DFT results

[RPBE//rev-vdW-DF2] Al/Cu-terminated η2-CuAl(001) slab (axes b < c < a) with adsorbed NH2, periodic surface cell of 1.23 square nanometres (remark: not checked against measurements; the surface itself rearranges): mean reaction energy per adsorbate for forming the adlayer from NH3(g) and H2(g), at 4.1 nm⁻² = -0.58 eV, mean reaction energy per adsorbate for forming the adlayer from NH3(g) and H2(g), at 5.7 nm⁻² = -0.49 eV, mean reaction energy per adsorbate for forming the adlayer from NH3(g) and H2(g), at 8.1 nm⁻² = -0.36 eV
[DFT (r2SCAN)] a-InGaZnO (In:Ga:Zn = 2:3:1), O atom (bonded to 1 In, 1 Ga and 1 Zn; 3.39 Å from the defect) at an O vacancy (charge 0; the missing O was bonded to 3 In; nearest metals In at 1.8 Å, In at 2.0 Å, In at 2.5 Å, Zn at 3.4 Å and Ga at 3.5 Å) (remark: not checked against measurements; a learned potential made the glass; with the core hole its sign may differ): O 1s binding energy shift in the initial-state approximation, relative to the O mean in the pristine film = -0.11 eV, O 1s binding energy shift without final-state effects, relative to the same atom in the absence of the defect = 0.12 eV
[transition-state theory on r²SCAN+rVV10] Si-rich a-SiN:H with 13 at.% H (Si52N56H16 model), reaction Si-H + HCl → Si-Cl + H2 of one molecule with one Si-H bond, at one 1.5 Å bond picked for a low transition state and for a low product, with the attacked Si bonded to 1 H, 2 N and 1 Si, and the leaving H to 1 Si (remark: not checked against measurements; the glass is a bond-switching model; no tunnelling or back reaction): log10 of the attempt frequency in s⁻¹ at 900 °C, including the zero-point energy factor = 13.5
[PBEsol (partly with r²SCAN force constants) + T-matrix] zinc-blende GeSi (F-43m), Cr incorporated on the Si sublattice (Cr_Si), ordered supercell, q = 0, 2 unpaired spins (remark: not checked against measurements; leaves out scattering by the defect's spin or reorientation; from a small supercell, whose images affect the defect strongly; the real, disordered material conducts heat much less well): first (lowest) phonon-scattering resonance frequency, from phase shifts, whether sharp or broad = 2.1 THz